Computed values

r2SCAN+rVV10 run on a free-standing (101) film of 8 cation layers cut from polar orthorhombic (Pca21) ZrO2, polar axis c, in-plane lattice relaxed, with areas as cut, with 1 × (OH⁻ added on the positive face and H⁺ added on the negative face) per 37 Å² cell (remark: not checked against measurements) finished: average bond length of 2-fold coordinated O at the negative polar surface = 1.98 Å, average net Bader charge of O with 2 cation neighbors at the P− surface = -1.25 e, average bond length of 3-fold coordinated O at the negative polar surface = 2.14 Å, average net Bader charge of O with 3 cation neighbors at the P− surface = -1.32 e, average M–(μ_2-OH) bond length at the P− surface = 2.23 Å, Bader charge averaged over OH species bonded to 2 cations at the surface with negative bound charge = -0.71 e
r2SCAN+rVV10 run on Si(100)-(2×1), with one H on each dimer atom, band of the symmetric C-H stretch of CH2 bonded to C and N (one mode per cell) at the reacting site after the step Si-H* + Hf(NEtMe)4 → Si-Hf(NEtMe)3* + HNEtMe, 1.2 nm² cell (remark: the product may have lower forms) finished: harmonic vibrational frequency = 2892 cm-1, anharmonic wavenumber ν̃_anh (Morse approximation) = 2753 cm-1, harmonic wavenumber with deuterium substituted for hydrogen = 2106 cm-1